| crystal | space group | case | functional | remark | specific surface energy [J m-2] | experimental value |
|---|---|---|---|---|---|---|
| Pd<sub>2</sub>InAs(100) surface | #31 | d<sub>slab</sub> = 5.3 Å | DFT-LDA | - | 1.3 | - |
| InGaZnO4 | R3m | (11-20) surface, 8.2 Å film | DFT (PBEsol) | doubtful: it includes the strain energy of another functional's geometry | 1.1 | - |
| AuIn(110) surface | #123 | d<sub>slab</sub> = 13.4 Å | revPBE | doubtful: it includes the strain energy of another functional's geometry | 0.2 | - |
| Na4TlCl4Br | R-3m | (11-20) surface, 6.1 Å film | PET-OMAD-S (machine-learned potential) | - | 0.3 | - |
| ordered In<sub>0.5</sub>Ga<sub>0.5</sub>Sb(11-20) surface | #156 | d<sub>slab</sub> = 8.9 Å | PET-OMat-S (machine-learned potential) | - | 0.3 | - |
| MgIn<sub>3</sub>(100) surface | #139 | d<sub>slab</sub> = 6.9 Å | PBE+D3(BJ) | doubtful: it includes the strain energy of another functional's geometry | 0.7 | - |
| ZrTi<sub>2</sub>C(11-20) surface | #194 | d<sub>slab</sub> = 4.5 Å | DFT (PBEsol) | - | 2.5 | - |
| LiZn<sub>3</sub>(0001) surface | #194 | d<sub>slab</sub> = 6.6 Å | r2SCAN meta-GGA | doubtful: it includes the strain energy of another functional's geometry | 1.0 | - |
| TiSnO<sub>4</sub>(010) surface | #65 | d<sub>slab</sub> = 10.1 Å | SCAN | doubtful: it includes the strain energy of another functional's geometry | 1.0 | - |
| bcc Au(111) surface | - | d<sub>slab</sub> = 9.4 Å | rSCAN | doubtful: it includes the strain energy of another functional's geometry | 1.0 | Au (Fm-3m): mean surface energy 1.39 J/m² (polycrystal) |
| Pd(111) surface | - | d<sub>slab</sub> = 17.9 Å | EAM (force field) | - | 1.2 | Pd (fcc, Fm-3m): mean surface energy 2.1 J/m² |
| In<sub>3</sub>PAsSb(010) surface | #44 | d<sub>slab</sub> = 8.9 Å | TPSS | doubtful: it includes the strain energy of another functional's geometry | 0.4 | - |
| CoNi<sub>2</sub>Si<sub>6</sub>(001) surface | #71 | d<sub>slab</sub> = 11.4 Å | DFT (PBE) | doubtful: it includes the strain energy of another functional's geometry | 1.3 | - |
| GaSb(110) surface | - | d<sub>slab</sub> = 17.6 Å | PET-OMat-S (machine-learned potential) | - | 0.4 | - |
| PtGe<sub>2</sub>(001) surface | #58 | d<sub>slab</sub> = 5.8 Å | DFT (PBE) | doubtful: it includes the strain energy of another functional's geometry | 0.9 | - |
| α-Ga2O3 | R-3c | (0001) surface, 6.7 Å film | SCAN | doubtful: it includes the strain energy of another functional's geometry | 1.2 | - |
| MnCoPdNi | Pmm2 | (110) surface, 4.3 Å film | SevenNet-0 (machine-learned potential) | - | 1.2 | - |
| ZrTiSi2 | Pmc21 | (010) surface, 5.2 Å film | optB88-vdW | doubtful: it includes the strain energy of another functional's geometry | 2.4 | - |
| PbTe | P63/mmc | (010) surface, 3.9 Å film | DFT (PBEsol) | - | 0.5 | - |
| WAlN<sub>2</sub>(11-20) surface | #156 | d<sub>slab</sub> = 7.5 Å | SevenNet-0 (machine-learned potential) | - | 1.0 | - |
| GeSiO4 | P21/c | (010) surface, 4.4 Å film | MACE-MPA-0 (machine-learned potential) | - | 0.9 | - |
| rocksalt ScN(001) surface | - | d<sub>slab</sub> = 13.4 Å | DFT (PBE) | doubtful: it includes the strain energy of another functional's geometry | 1.2 | - |
| B20 AlPt(001) surface | - | d<sub>slab</sub> = 4.9 Å | PET-OMAD-S (machine-learned potential) | - | 1.5 | - |
| wurtzite AlP(10-10) surface | - | d<sub>slab</sub> = 10.0 Å | DFT-LDA | - | 1.0 | - |
| Al3InAsSb3 | R3m | (11-20) surface, 13.0 Å film | r2SCAN meta-GGA | - | 1.0 | - |
| In<sub>2</sub>Ga(001) surface | #139 | d<sub>slab</sub> = 12.6 Å | DFT (PBEsol) | - | 0.5 | - |
| TaWN<sub>2</sub>(100) surface | #44 | d<sub>slab</sub> = 5.8 Å | DFT (PBEsol) | doubtful: it includes the strain energy of another functional's geometry | 2.9 | - |
| Au<sub>3</sub>Zn(111) surface | #221 | d<sub>slab</sub> = 7.0 Å | DFT (PBEsol) | - | 0.9 | - |
| TiO<sub>2</sub>-II(001) surface | - | d<sub>slab</sub> = 9.8 Å | LDA+U | doubtful: it includes the strain energy of another functional's geometry | 1.6 | TiO2 (rutile, P42/mnm): mean surface energy 2.2 J/m² (calorimetry) |
| Pt<sub>3</sub>Pd<sub>2</sub>(001) surface | #12 | d<sub>slab</sub> = 8.7 Å | DFT (PBEsol) | - | 2.0 | - |
| ordered Mg<sub>0.25</sub>Zn<sub>0.75</sub>O(010) surface | #38 | d<sub>slab</sub> = 7.9 Å | MACE-MPA-0+D3(BJ) (machine-learned potential) | - | 2.6 | - |
| InGa<sub>2</sub>PAs<sub>2</sub>(100) surface | #119 | d<sub>slab</sub> = 4.0 Å | PET-OMat-S (machine-learned potential) | - | 0.4 | - |